r2SCAN with HSE06 band edges gives a H$_{i}$ center in Sr$_2$CuO$_2$Br [R$\bar{3}$m, #166] (optimal growth conditions for forming the defect) an E$_{form}$ (E$_F$ at midgap) of 1.86 eV.

r2SCAN+rVV10 predicts that Tl$_3$BiCl$_6$(110) surface [P4$_2$/m, #84] (half a layer of Tl termination above Cl) has a surface energy of 0.23 J/m2.